DFT results

| Compound | Symmetry | Case | Method | Remark | Result | expt. |
|---|---|---|---|---|---|---|
| rhombohedral ordered Cd0.75Hg0.25Se | R3m, rhombohedral | neutral Hg vacancy, 32-atom simulation cell, with respect to the elemental phases | rev-vdW-DF2 | doubtful: it includes the strain energy of another functional's geometry | ΔEf 1.57 eV | - |
| orthorhombic ordered Mg0.75Zn0.25Se0.25S0.75 | Amm2, orthorhombic | - | DFT-PBEsol | - | calculated E_gap 0.90 eV | - |
| monoclinic As3Ga5InP3 | Pm, monoclinic | - | DFT-PBEsol | - | formation enthalpy -0.32 eV atom⁻¹ | - |
| trigonal S3SeTaW | P3m1, trigonal | neutral Se antisite on the Ta site, supercell of 24 atoms | PBE+D3(BJ) | doubtful | mean density of states in a window of roughly ±0.4 eV centred on EF 0.204 states/eV per atom | - |
| PbHgTe2 | R3m | sheet, 3 layers | r2SCAN+D3(BJ) | - | hole effective mass (harmonic mean over directions) 0.568 m0 | - |
| rock-salt SnTe | Fm-3m | (110) surface, 9.1 Å film | DFT-r2SCAN | - | E_vac − E_CBM 3.90 eV | SnTe (cubic, Fm-3m): electron affinity = 4.5 eV (298 K) |
| orthorhombic AsSZn | Pnma, orthorhombic | - | DFT-r2SCAN | - | formation enthalpy -0.39 eV atom⁻¹ | - |
| KBa | Pm-3m | - | DFT (LDA) | - | volume 59.8 Å3/atom | - |
| AuCu3 | - | film with its surfaces parallel to the (111) planes, approx. thickness 11 Å, Ag instead of the outermost Cu | DFT-PBEsol | - | mean nearest-neighbor separation 2.614 Å; thickness t measured between outermost atomic centres 9.194 Å; nearest-neighbour separation between a substitutional atom and the host film 2.646 Å | - |
| (100) tetragonal B2CLaNi2 surface | I4/mmm, tetragonal | 3.8 Å thin film | DFT-PBEsol | - | surface energy 1.96 J m-2 | - |
| (11-20) trigonal CSi surface | P3m1, trigonal | 9.3 Å thin film | DFT-HSE06 | doubtful: the step to a band edge, which was taken from another method's bands, may not hold here | calculated E_gap 0.00 eV | bulk CSi (α (hexagonal), P63mc): band gap = 3.0 eV |
| (100) tetragonal Al2NP surface | P-4m2, tetragonal | 12.4 Å thin film | MACE-MPA-0 (machine-learned potential) | - | surface energy 0.87 J m-2 | - |
| Ba2ScTaO6 | P4/mmm | - | DFT-PBE | - | unit-cell edge length a 4.132 Å; lattice parameter c 8.402 Å | - |
| orthorhombic ordered Ge0.5Si0.5O2 | C222_1, orthorhombic | substitutional N on the O site (site 1 of 2), 12.5% N doping | DFT-PBE | - | unit-cell edge length a 7.320 Å; lattice constant b 7.203 Å; lattice parameter c 7.114 Å; average distance from the dopant site to its 2 nearest neighbors 1.774 Å; change in average atomic volume 2.116 % | - |
| (0001) A-type Lu2O3 surface | P-3m1, trigonal | 5.7 Å thin film | DFT-PBEsol | - | E_vac − E_CBM 3.17 eV | Lu2O3 (Ia-3): electron affinity = 2 eV |
| Ge2Bi2InGaSe8 | - | sheet | optB88-vdW | doubtful: it includes the strain energy of another functional's geometry | formation enthalpy -0.33 eV atom⁻¹ | - |
| Mg5SSe3Te | Imm2 | (100) surface, 8.6 Å film | TPSS | - | calculated E_gap 2.25 eV | - |
| zinc-blende SZn | F-43m, cubic | substitutional Br on the S site, on 1 of 16 sublattice sites | DFT-PBEsol | - | calculated largest eigenvalue gap in the neighborhood of the Fermi level 1.945 eV; calculated energy gap between occupied and unoccupied states 0.000 eV | undoped SZn (sphalerite, F-43m): band gap = 3.7 eV (0 K) |
| monoclinic Be2Zn | C2/c, monoclinic | - | DFT-PBEsol | - | D_calc 4.645 g/cm3; mean nearest-neighbor separation 2.358 Å; unit-cell edge length a 7.315 Å; lattice constant b 4.247 Å; lattice parameter c 4.572 Å; angle between the a and c axes of the conventional cell 122.9 degrees | - |
| hexagonal BN | P-6m2, hexagonal | 2D sheet, 1 ML | PET-OMat-S (machine-learned potential) | doubtful: it includes the strain energy of another functional's geometry | cleavage energy Ecl -0.08 J m-2 | - |
| rhombohedral BiSbSnTe4 | R3m, rhombohedral | 2D sheet, 1 ML | rev-vdW-DF2 | doubtful | cleavage energy Ecl 0.41 J m-2 | - |
| orthorhombic Al2InN3 | Cmc2_1, orthorhombic | substitutional C on the N site (3-fold site), on 1 of 18 sublattice sites | DFT-PBE | - | total magnetic moment per cell 1 μ_B; largest atomic spin magnetic moment 0.315 μ_B | - |
| Li4Ag4S3O | Imm2 | - | DFT-PBE | - | average bond length from S to its 6 closest atoms 2.439 Å | - |
| rhombohedral B2NP | R3m, rhombohedral | - | DFT-PBE | - | electron band mass 0.41 m0 | - |